Computed values

Calculations on the tetragonal polymorph of Hf0.5Zr0.5O2 (P42/nmc) with 12.5% of its cation sites taken by Sc and 6.25% by W (fully relaxed Hf13Zr13Sc4W2O64 supercell, one special quasi-random structure) with r2SCAN+rVV10 (remark: not checked against measurements; the tetragonal cell is distorted, and is tetragonal only on average) yield a Hill bulk modulus of 155 GPa and a Hill shear modulus of 58 GPa.